Calculations on NaBiTc2O6 in R3 with HSE06 yield a maximum local moment m_max of 1.64 μB, a saturation magnetisation μ_0M_s of 0.00 T and an E(lowest non-FM order) − E(FM) of -178 meV per magnetic atom. With r2SCAN, we obtain for KCo4O8 in P21/c (remark: the magnetic order is undecided) a maximum local moment m_max of 0.50 μB, a saturation magnetisation μ_0M_s of 0.27 T and a Fermi-level spin polarization magnitude of 100 %. Calculations on Ni4Se5 in C2221 with r2SCAN yield a maximum local moment m_max of 0.98 μB, a saturation magnetisation μ_0M_s of 0.00 T and a Fermi-level spin polarization magnitude of 0.0 %. Calculations on GdPt2In in P63/mmc with r2SCAN (remark: the magnetic order is undecided) yield a maximum local moment m_max of 7.07 μB, a saturation magnetisation μ_0M_s of 1.03 T, a Fermi-level spin polarization magnitude of 12 % and an E(lowest non-FM order) − E(FM) of 2 meV per magnetic atom. Calculations on Cs2LiMn3F12 in R-3m with r2SCAN yield a maximum local moment m_max of 3.20 μB. With r2SCAN, we obtain for Li5EuPb2 in P4/mmm a maximum local moment m_max of 6.86 μB, a saturation magnetisation μ_0M_s of 0.00 T, a Fermi-level spin polarization magnitude of 0.0 % and an E(lowest non-FM order) − E(FM) of -40 meV per magnetic atom. Calculations on TiMnGe in P-62m with r2SCAN yield a maximum local moment m_max of 3.37 μB, a saturation magnetisation μ_0M_s of 0.66 T, a Fermi-level spin polarization magnitude of 23 % and an E(lowest non-FM order) − E(FM) of 59 meV per magnetic atom. Calculations on tetragonal RbCrF3 perovskite with r2SCAN+U yield a maximum local moment m_max of 3.10 μB and a saturation magnetisation μ_0M_s of 0.00 T. Calculations on Ti2Sn in P63/mmc with r2SCAN yield a maximum local moment m_max of 0.89 μB, a saturation magnetisation μ_0M_s of 0.00 T and a Fermi-level spin polarization magnitude of 0.0 %. Calculations on MoFeP in P-62m with r2SCAN yield a maximum local moment m_max of 1.76 μB and a Fermi-level spin polarization magnitude of 0.0 %. With r2SCAN+U, we obtain for K3FeF6 in R-3 (remark: the magnetic order is undecided) a maximum local moment m_max of 4.10 μB, a saturation magnetisation μ_0M_s of 0.35 T and an E(lowest non-FM order) − E(FM) of 0.0 meV per magnetic atom. With r2SCAN, we obtain for U3Hf9Re2 in P63/mmc (remark: the magnetic order is undecided) a maximum local moment m_max of 1.29 μB, a saturation magnetisation μ_0M_s of 0.22 T and a Fermi-level spin polarization magnitude of 16 %. Calculations on Ca3CrSbO3 in P63/m with r2SCAN+rVV10 yield a maximum local moment m_max of 2.08 μB, a saturation magnetisation μ_0M_s of 0.00 T and an E(lowest non-FM order) − E(FM) of -169 meV per magnetic atom. With r2SCAN, we obtain for CsZrTe2 in P63/mmc a maximum local moment m_max of 0.51 μB, a saturation magnetisation μ_0M_s of 0.00 T, a Fermi-level spin polarization magnitude of 0.0 % and an E(lowest non-FM order) − E(FM) of -2 meV per magnetic atom. Calculations on Rb5Pd2Cl9 in I4/mmm with r2SCAN+rVV10 yield a maximum local moment m_max of 0.81 μB, a saturation magnetisation μ_0M_s of 0.00 T and an E(lowest non-FM order) − E(FM) of -86 meV per magnetic atom. Calculations on NaMnSi in P4/nmm with r2SCAN (remark: the magnetic order is undecided) yield a maximum local moment m_max of 3.32 μB, a saturation magnetisation μ_0M_s of 0.00 T, a Fermi-level spin polarization magnitude of 0.0 % and an E(lowest non-FM order) − E(FM) of -2 meV per magnetic atom.